1. TaN(100) (cubic, clean, distorted), surface Ta atom (bonded to H and 5 N; 0.7 Å below the adsorbate-free surface's top heavy atom; one of 2 alike) beside intact adsorbed SiH2(NEt2)2, θ = 0.65 nm⁻²: PBEsol ΔSCF on r²SCAN+rVV10 geometries (remark: its lab check passed, but had no case like this; the thin slab distorts; the surface is metastable, as it has a lower form; the slab is probably too thin, so it may be 0.4 eV off) core-level Ta 4f7/2 binding-energy shift (relative to the substrate's own line) -0.33 eV